Calculated properties

the reaction CHCHCHCH* + O* → CHCHCHC* + OH* on Ru(0001)
functional: harmonic transition-state theory on rev-vdW-DF2
remark: this method missed its lab check on barriers
log10 of the forward rate constant in s⁻¹ at 200 °C, per site at unit coverages: -1.3
log10 of the forward rate constant in s⁻¹ at 300 °C, per site at unit coverages: 1.3
log10 of the forward rate constant in s⁻¹ at 400 °C, per site at unit coverages: 3.1
log₁₀(k_−1/s⁻¹), reverse step, per site with θ = 1 for each reacting adsorbate, T = 300 °C: 4.1

surface reaction Mo(CH2CHCHCH2)2(ads) + O(ads) → Mo(CH2CHCHCH2)(ads) + CH2CHCH(CH2)O(ads) on Mo(110)
functional: harmonic transition-state theory on rev-vdW-DF2
remark: this method missed its lab check on barriers; a lower path, on which other bonds change too, may exist; the barrier may be too low, as DFT didn't follow the whole path; the barrier may be far too high, as the path may not begin at the reactant's lowest pose
log10 of the forward rate constant in s⁻¹ at 200 °C, per site at unit coverages: -18.2
log10 of the forward rate constant in s⁻¹ at 300 °C, per site at unit coverages: -12.6
log10 of the forward rate constant in s⁻¹ at 400 °C, per site at unit coverages: -8.7
log₁₀(k_−1/s⁻¹), reverse step, per site with θ = 1 for each reacting adsorbate, T = 300 °C: 4.0